First-principles data

formula  symmetry  system  method  result
monoclinic In3Al2P5(100)  No. 5  18.1-Å-thick slab  DFT-r2SCAN  ionization energy 4.84 eV
hexagonal Sc2ZrS3  No. 194  neutral sulfur self-interstitial (S_i), supercell of 36 atoms  DFT-HSE06  density of states within about 0.4 eV of the Fermi level 0.374 states/eV per atom
Nb6NiCu  I4/mmm  (100) surface, 11.6 Å film  DFT-PBEsol  surface energy 2.33 J/m2
tetragonal Ba3VO5  No. 140  potassium replacing barium (K_Ba) (10-fold site), site fraction 1/12  DFT-r2SCAN  lattice constant a 7.310 Å; lattice constant c 11.80 Å; mean distance from the doped site to its 10 nearest neighbours 3.124 Å; change in volume per atom 0.442 %